compound & space group & case & method & result \\
\hline
CdB$_4$Sn & Pmmm, no. 47 & $\mathrm{N_{i}}^{0}$, 24 atoms per supercell & r2SCAN+D3(BJ) & N(E) within ~0.4 eV of E$_F$ 0.202 states/eV per atom \\
In2Ga2P3As & Cm & - & PBEsol & calculated energy band gap 0.60 eV \\
Zn4GeSiO8 & I-4 & neutral Ge-on-Zn antisite, 28-atom cell, from the pure elements & MACE-MPA-0 (machine-learned potential) & defect formation energy 1.83 eV \\
ordered Ge$_{0.8}$Si$_{0.2}$ & Imma, no. 74 & $\mathrm{Va_{Si}}^{0}$, supercell of 30 atoms, under silicon-rich conditions & PBEsol & defect formation energy 2.85 eV \\
HfZr$_2$N$_4$ & I$\bar{4}$2d, no. 122 & - & PBEsol & calculated energy band gap 1.44 eV \\
MgZnAl$_4$Se$_8$ & F$\bar{4}$3m, no. 216 & - & SevenNet-l3i5 (machine-learned potential) & heat of formation -0.88 eV/atom \\
ZrAg5Sn2 & Pmm2 & Cd substituting for Sn (site 1 of 2), 1 in 8 & r²SCAN & substitutional energy 0.20 eV \\
cesium oxide & - & slab cut parallel to the (11$\bar{2}$0) plane, ca. 8 Å thick, outermost cesium exchanged for rubidium & PBE & VBM depth below vacuum 1.83 eV \\
HfNiSi$_4$(11$\bar{2}$0) surface & R$\bar{3}$m, no. 166 & film 5.5 angstroms in thickness & PBEsol & average distance from each atom to its closest neighbor 2.344 Å; slab thickness d between the centres of the outermost atoms 3.793 Å; minimum interatomic distance 2.252 Å \\
gamma-TiCu & P4/nmm & (100) surface, 7.8 Å film & PBE & average distance from each atom to its closest neighbor 2.578 Å; slab thickness d between the centres of the outermost atoms 6.135 Å; minimum interatomic distance 2.525 Å \\
Na$_3$Li$_3$Cl$_4$I$_2$(110) surface & P2/m, no. 10 & film 6.9 angstroms in thickness & PBE & electron affinity 1.62 eV \\
GaInO3 & R3c & - & PBE & heat of formation -1.66 eV/atom \\